At the DFT-r2SCAN level, Mg3ZnGe2O8 (Cm) shows an ε(0) of 17.8.
According to DFT-PBEsol, YCuSe2 (Pnma) (remark: doubtful) has an ε(0) of 17.0.
At the DFT-PBEsol level, coesite (SiO2) (C2/c) shows an ε(0) of 5.4. In experiments on SiO2 (phase not stated), the static permittivity is 3.9.
At the DFT-PBEsol level, CsC2O2 (C2/m) ([010] axis strained uniaxially by +1.2%) shows an ε(0) of 6.6.